Simulation summary

r²SCAN+rVV10 gives the reaction NH2* → NH2(g) (desorption of a radical) at a surface C atom on otherwise H-covered 2×1 surface of diamond(001) (a neighbouring C bears H, 1.01 nm² cell) a C-N interatomic distance before bond rupture of 1.45 Å.